Crystal; System; Method; Remark; Result
free-standing (011) slab of polar orthorhombic (Pca21) ZrO2 with 8 cation layers; polar axis c, at -3% biaxial strain, bare; r2SCAN on r2SCAN+rVV10 geometries; "not checked against measurements; includes the effect of the field from its faces' net charge; it may have no barrier to the lower form; only metastable"; "surface excess energy per unit area, averaged over both sides and referenced to the equally strained crystal 2.001 J/m²; energy above the unstrained bulk P21/c phase 688.4 meV per cation"
bare CoSi2(111), ending in a Si-Co-Si trilayer; ordered monolayer of the amine C10H6F17N (R-NH2 → RNH2*, R = 1H,1H,2H,2H-perfluorodecyl), 2.73 molecules per nm², 1 per cell; optB88-vdW on rev-vdW-DF2 geometries; not checked against measurements; per-molecule reaction energy ΔEr (from the uncoated surface and gaseous reactant, ΔEr < 0 favorable) -1.98 eV